Calculated properties

[r2SCAN+rVV10] ZrO2 in the tetragonal P42/nmc structure with Tm replacing 6.25% of the cations, charge-balanced by vacancies on 1.56% of the O sites, stress-free, one quasi-random Zr30Tm2O63 cell (remark: not checked against measurements): bulk modulus (Voigt–Reuss–Hill average) = 194 GPa, arithmetic mean of the Voigt and Reuss shear moduli = 78 GPa
[HSE06] polar orthorhombic (Pca21) Hf0.5Zr0.5O2 with Ge on 6.25% of the cation sites and Ce on 6.25% of the cation sites, stress-free, one quasi-random Hf14Zr14Ge2Ce2O64 cell (remark: not checked against measurements; uncertain, as one strain is very soft): bulk modulus (Voigt–Reuss–Hill average) = 175 GPa, arithmetic mean of the Voigt and Reuss shear moduli = 80 GPa